Calculations on Sn on Ga's site with added F near the interface of amorphous Al2O3 on amorphous InGaZnO4 (0.6 Å into the amorphous InGaZnO4 from interface 1) with HSE06 hybrid DFT (remark: one site in one model; includes a wider rearrangement of the stack; this method missed its lab check) yield a (+2/0) charge transition level above the a-InGaZnO$_4$ VBM of 1.07 eV.
With TASK, we obtain for oxygen vacancy (V_O) close to the interface between amorphous SiO$_2$ and amorphous InGaZnO$_4$ (3.3 Å into the a-InGaZnO$_4$ from interface 1) (remark: one site in one model; one charge is only metastable; the glass itself may hold the carrier; includes a wider rearrangement of the stack; a lower structure may be missing; the same calculation in HSE06 missed its lab check) a (+2/+1) charge transition level above the a-InGaZnO$_4$ VBM of 2.51 eV.